| Formula | Symmetry | Case | Functional | Remark | Result |
|---|---|---|---|---|---|
| barium tetrafluoroberyllate (001) | Pnma, #62 | top layer F, then F and Ba | DFT (r2SCAN) | - | surface energy per unit area 0.4 J m⁻² |
| Ba3F8 | Cm | (010) surface, ending in half a plane of BaF2 over F, from the bulk band edges | hybrid DFT (HSE06) | - | VBM depth below vacuum 8.2 eV |
| RhTe6I3 | R-3c, #167 | selenium atom occupying an iodine lattice site (SeI) | r2SCAN+rVV10 with HSE06 band edges | further charges may be stable | acceptor ionization energy (0/-) 0.40 eV; (0/-) defect level below the bottom of the conduction band 1.03 eV |
| Ag2Ga2Se3S (110) | C2, #5 | top layer Ag, then Se, from the bulk band edges | DFT (r2SCAN) | - | VBM depth below vacuum 5.5 eV |
| wurtzite AlN | P63mc | interstitial N next to interstitial N | PBE0 | the host may rearrange around N_i–N_i(-4); N_i–N_i(-4) may not be converged | (2-/4-) defect level above the top of the valence band 5.58 eV |
| CaF2 | Fm-3m | O on F's site next to a vacancy of Ca | hybrid DFT (HSE06) | O_F–v_Ca(-3) may not be converged; O_F–v_Ca can rearrange into a lower defect | binding energy of the complex (> 0 is attractive) for (O_F-V_Ca)^{3-} formed from O_F^{-} + V_Ca^{2-} -1.77 eV |
| Bi3AsTe3 (001) | P21/m, #11 | top layer BiAsTe, then Bi, from the bulk band edges | hybrid DFT (HSE06) | - | E_vac − E_CBM 4.5 eV |
| Sr2VO(PO4)2 (10-1) | Cc, #9 | top layer 2 O, then O, from the bulk band edges | r2SCAN+U | - | VBM depth below vacuum 5.9 eV |
| Ag3FeV2O8 (11-4) | C2/c, #15 | top layer O, then O and O, from the bulk band edges | r2SCAN+U | - | E_vac − E_CBM 5.1 eV |
| beta-bismuth tantalate (01-1) | - | top layer O, then O and TaO, from the bulk band edges | DFT (r2SCAN) | - | E_vac − E_CBM 3.6 eV |
| zinc-blende ZnTe | - | V_Zn-mediated Al_Zn diffusion, 1- charge state | DFT (r2SCAN) | this method missed its lab check | migration energy barrier for 3D percolation 1.51 eV |
| Ag2BiSbSe4 | Imma, #74 | tellurium atom occupying an antimony lattice site (TeSb) | DD-RSH-CAM | further charges may be stable | (+/0) defect level above the top of the valence band 0.39 eV; donor ionization energy (+/0) 0.23 eV |
| CuGa2AsS2 | I-4m2 | N on S's site | r2SCAN with HSE06 band edges | further charges may be stable | E_ZPL (electron capture, initial charge 0) 0.60 eV; Franck–Condon relaxation energy on electron trapping by the 0 charge state 0.14 eV; PL band maximum ħω_max for radiative capture of a CBM electron in charge state 0 0.46 eV; PL FWHM (300 K, electron capture, initial charge 0) 0.20 eV |
| CaSO4·2H2O | C2/c, #15 | - | hybrid DFT (HSE06) | - | calculated monolayer bandgap E_g 6.82 eV |
| Ba3Ag | Cmcm | (010) surface, ending in Ba over 2 Ba | DFT (r2SCAN) | - | shift of the outer Ba atoms toward the vacuum, relative to the slab midplane 0.02 Å |
| ZrVO4 | I41/a | (001) surface, ending in 2 O over ZrV | r2SCAN+U | - | directionally averaged tensile surface stress 2.9 N/m |